Computed values

Calculations on a (10-10)-oriented Nb<sub>3</sub>Pt<sub>2</sub>Ta<sub>3</sub> surface [R32] (10.5 Å film) with PBEsol yield a density of states within about 0.2 eV of the Fermi energy of 1.024 states/eV per atom.
Calculations on HfMn<sub>2</sub>Pt<sub>9</sub> [P4/mmm] with PBEsol+DMFT yield a largest long-lived d-shell local moment in the paramagnetic state of 3.999 Bohr magnetons and a largest equal-time local magnetic moment of any d shell of 4.095 Bohr magnetons.
Calculations on FeHf<sub>2</sub>Zr [Cmc2<sub>1</sub>] with r²SCAN yield a volumetric mass density of 10.84 g/cm^3, an average nearest-neighbour interatomic distance of 2.559 angstrom, a unit cell dimension a of 3.214 angstrom, a unit-cell parameter c of 8.883 angstrom, an average bond length from Zr to its 2 closest atoms of 2.553 angstrom and an average bond length from Hf to its 2 closest atoms of 2.569 angstrom.
With r²SCAN+D3(BJ)-ATM, we obtain for a (010)-oriented Ca<sub>5</sub>O<sub>6</sub>Sr surface [C2/m] (10.3 Å film) (remark: doubtful: it includes the strain energy of another functional's geometry) a γ<sub>surf</sub> of 1.89 J/m2.
Calculations on a (110)-oriented BaZn<sub>2</sub> surface [Imma] (10.5 Å film) with PBEsol yield a work function Φ of 2.78 eV.
With r²SCAN, we obtain for SrPb2C3O9 [C2] an E<sub>form</sub> of -1.81 eV atom⁻¹.
Calculations on ZrNi2Si2 [I4/mmm] with BEEF-vdW yield a density of states within about 0.4 eV of the Fermi energy of 0.614 states/eV per atom.
With HSE06, we obtain for Cd substituting for Zn in ZnInGa3 [P1] (1 in 5) a density of states within about 0.4 eV of the Fermi energy of 0.314 states/eV per atom.
Calculations on AlCuNiTi [F-43m] with MS-B86bl yield a density of states within about 0.4 eV of the Fermi energy of 0.505 states/eV per atom.
Calculations on As<sub>2</sub>O<sub>8</sub>SrZr [C2/m] with SevenNet-l3i5+D3(BJ) (machine-learned potential) yield a mean atomic volume of 15.2 Å³ per atom.
With r²SCAN+D3(BJ), we obtain for HBiSe2O6 [Cmc21] an E<sub>form</sub> of -0.98 eV atom⁻¹.
Calculations on Pt substituting for Pd (site 1 of 3) in Ca2Pd4Ga3Si [P-4m2] (25% Pt) with r²SCAN yield a density of states within about 0.4 eV of the Fermi energy of 0.466 states/eV per atom.
With r²SCAN, we obtain for a substitutional arsenic impurity at the sulfur site (next to 3 Cd and 3 Pb) in CdPb<sub>3</sub>S<sub>2</sub>Se<sub>2</sub> [R3m] (1 in 8) (remark: doubtful: the moment doesn't fit the electron count, so bands are partly filled on this k-mesh) a total magnetization of the cell of 0.854 Bohr magnetons and a maximum atom-resolved spin moment of 0.162 Bohr magnetons.
With r²SCAN+D3(BJ)-ATM, we obtain for Ga substituting for Pt (site 2 of 3) in Pt3Al [P4/mbm] (1 in 24) a substitution energy E<sub>sub</sub> of -0.73 eV.
With LDA, we obtain for In<sub>3</sub>Se<sub>2</sub> [Fdd2] a density of states within about 0.2 eV of the Fermi energy of 0.205 states/eV per atom.
Calculations on a two-dimensional (2D) nanosheet of Hf<sub>2</sub>Se<sub>8</sub>TaZr [Pm] (1 layer) with r²SCAN+D3(BJ) (remark: doubtful) yield a work function Φ of 5.09 eV.
With MACE-MPA-0 (machine-learned potential), we obtain for a substitutional lanthanum impurity at the plutonium site in Ge<sub>3</sub>Pu [P4/mmm] (1 in 8) a substitution energy E<sub>sub</sub> of 0.04 eV.
Calculations on a neutral O interstitial in CsMg4Bi3 [P4/mmm] (32-atom cell) with HSE06 yield a calculated largest gap near E<sub>F</sub> of 0.676 eV and a calculated HOMO-LUMO gap of 0.676 eV.
Calculations on magnesium telluride [P4<sub>2</sub>/mnm] with PET-MAD-S 1.6+D3(BJ) (machine-learned potential) yield an E<sub>form</sub> of -1.02 eV atom⁻¹. When MgTe (wurtzite (B4), P63mc) is measured, the formation enthalpy is -208 kJ/mol, or -1.08 eV/atom (298 K).
Calculations on a (10-10)-oriented AlSr surface [P6<sub>3</sub>/mmc] (3.9 Å film) with HSE06 (remark: doubtful: it includes the strain energy of another functional's geometry) yield a γ<sub>surf</sub> of 0.80 J/m2.
With PBEsol, we obtain for Nb12CS15 [Pm] a density of states within about 0.4 eV of the Fermi energy of 0.403 states/eV per atom.
Calculations on a (001)-oriented MoSi<sub>4</sub>Ti surface [C2/m] (7.1 Å film) with r²SCAN yield a work function Φ of 4.39 eV.
With rVV10, we obtain for a substitutional iodine impurity at the selenium site (6-fold site) in Sb<sub>2</sub>SeTe<sub>2</sub> [P-1] (1 in 6) a substitution energy E<sub>sub</sub> of 0.09 eV.
With PBEsol, we obtain for a (10-10)-oriented Ca<sub>3</sub>Ga<sub>3</sub>Ge<sub>2</sub>Pd surface [P-62m] (17.9 Å film) a density of states within about 0.2 eV of the Fermi energy of 0.472 states/eV per atom.
Calculations on a (001)-oriented CaCuScSe<sub>3</sub> surface [P2<sub>1</sub>/m] (16.9 Å film) with MACE-MPA-0 (machine-learned potential) yield a γ<sub>surf</sub> of 0.29 J/m2.
With r²SCAN+D4, we obtain for a (100)-oriented aluminum orthoarsenate surface [P2<sub>1</sub>] (13.3 Å film) (remark: doubtful: a missing or small moment may come from starting with too little spin, or none) a γ<sub>surf</sub> of 2.23 J/m2.
With HSE06, we obtain for Cu<sub>2</sub>F<sub>12</sub>SiSn [P-1] (remark: doubtful: two programs disagree under PBEsol) a net magnetization of 0.12 μB per atom.
With r²SCAN, we obtain for neutral gallium on the indium site (site 1 of 2) in GaIn<sub>2</sub>O<sub>6</sub>Sc [Cm] (30-atom cell, from the pure elements) an E<sub>form</sub> of -0.72 eV.
Calculations on neutral arsenic on the gallium site (site 1 of 2) in As<sub>2</sub>GaIn [I-42m] (32-atom cell, from the pure elements) with rev-vdW-DF2 (remark: doubtful: it includes the strain energy of another functional's geometry) yield an E<sub>form</sub> of 2.00 eV.
Calculations on a neutral Ti vacancy (8-fold site) in Ti3Co5B2 [P4/mbm] (40-atom cell, from the pure elements) with BLYP (remark: doubtful: it includes the strain energy of another functional's geometry) yield an E<sub>form</sub> of 1.73 eV.
With PET-OMat-S (machine-learned potential), we obtain for a (11-20)-oriented As<sub>4</sub>Hf<sub>3</sub>Ti surface [P3m1] (9.3 Å film) a γ<sub>surf</sub> of 1.34 J/m2.
Calculations on GaHfNi [P-62m] with optB88-vdW yield a density of states within about 0.4 eV of the Fermi energy of 0.413 states/eV per atom.